GaAl4N5 [Imm2]; r2SCAN (remark: doubtful); CBM effective mass 0.38 m_e
ordered GaTa₀.₅Nb₀.₅O₄ [P2, No. 3]; mBEEF; enthalpy of formation -2.60 eV per atom
ZnGeSe₃ [R3̄, No. 148]; MGGAC; calculated band gap 0.99 eV
Cs₂Mg₃Zr₂S₈ [P1̄, No. 2]; HSE06; calculated Eg^dir 2.955 eV